Calculated properties

When C2Cl16Si6 in P-1 (at 4.5 GPa) is calculated with rVV10 (remark: doubtful), the hole effective mass m_h* harmonically averaged over directions is 2.408 mₑ. We ran rMS-RPBEl on AlGa4NP4 in R3m (-4.5% biaxial strain in the (0001) plane) and found that its volume is 17.3 Å³/atom. When hexagonal ZrO (+0.5% biaxial strain in the (0001) plane) is calculated with TPSS, the DOS near E_F (about ±0.2 eV) is 0.050 states/eV per atom. We ran r²SCAN on alpha-Li3N (+2% biaxial strain in the (0001) plane) (remark: doubtful: two programs disagree under PBEsol) and found that its lowest zone-center optical phonon frequency (negative if imaginary) is 66.60 cm-1.